Sn3GaBa3 in C2/m, no. 12 / DFT (r2SCAN) / shear modulus G 18.1 GPa / Young's modulus 45.2 GPa / Poisson's ratio 0.25 / ρ 5.57 g/cm3 / bulk modulus (K) 30.0 GPa / universal anisotropic index 0.40
K2S in Fm-3m / r²SCAN+rVV10 / shear modulus G 9.8 GPa / Young's modulus 25.4 GPa / Poisson's ratio 0.30 / ρ 1.84 g/cm3 / bulk modulus (K) 21.3 GPa / universal anisotropic index 0.04 [measured: density = 1.74 g/cm³ (cubic, 298 K)]
AgY3 in P4/mmm, no. 123 / DFT (r2SCAN) / shear modulus G 30.4 GPa / Young's modulus 75.8 GPa / Poisson's ratio 0.24 / ρ 5.36 g/cm3 / bulk modulus (K) 49.4 GPa / universal anisotropic index 0.19
AlPt6Ba2Si in R-3m, no. 166 / DFT (r2SCAN) / shear modulus G 29.0 GPa / Young's modulus 80.3 GPa / Poisson's ratio 0.39 / ρ 11.7 g/cm3 / bulk modulus (K) 116 GPa / universal anisotropic index 1.5